Simulation summary

compound	space group	system	functional	remark	result
LiNb2VO8	Pmmn	-	PBE+U	-	net magnetic moment μ 0.0 μB per atom
cubic ThB₆	Pm-3m	(001) plane strained biaxially by +1.6%	r²SCAN	without LO-TO splitting	highest Γ-point phonon frequency 1278 cm-1
rhombohedral ZrWSiN	R3m	-	LDA	-	ρ_calc 9.591 g/cm^3; average nearest-neighbor distance 2.254 Å; lattice constant a 3.171 Å; length of lattice vector c 18.92 Å; average of the 3 shortest interatomic distances from the W site 2.097 Å
C14 Laves phase TiFe2	P63/mmc	-3% biaxial strain in the (0001) plane	AM05	-	net magnetic moment μ 0.3 μB per atom
cubic ordered Ba₀.₅Ca₀.₅Zr₀.₅Ti₀.₅O₃	F-43m	in the SrCaZrTiO₆ lattice	PBE	-	average nearest-neighbor distance 2.145 Å; average of the 12 shortest interatomic distances from the Ba site 2.848 Å
Co3PdSi4	R3	-	PBEsol	-	V/N 11 Å3/atom
cubic CaF₂	Fm-3m	-	PBE	doubtful	min. optical phonon freq. at Γ (imag. as negative) 224.0 cm-1
orthorhombic ordered In₀.₈Ga₀.₂Sb	Imm2	-	PET-MAD-S 1.6 (machine-learned potential)	-	V/N 34 Å3/atom